{"formula": "O vacancy with added H and OH near the interface of GeO2 on Ge(001)", "case": "distance from interface 1 into the amorphous GeO2: 0.4 Å", "xc": "DFT (r2SCAN)", "remark": "one site in one model; this method missed its lab check", "Ge–H bond length in charge state 0 [Å]": 1.523, "harmonic Ge–H stretching wavenumber in charge state 0 [cm⁻¹]": 2143, "anharmonic germanium-hydrogen stretching wavenumber, charge 0 [cm⁻¹]": 2075, "harmonic vibrational frequency of the Ge-D stretch, charge 0 [cm⁻¹]": 1526, "anharmonic Ge-deuterium stretching vibrational frequency in the 0 charge state [cm⁻¹]": 1491}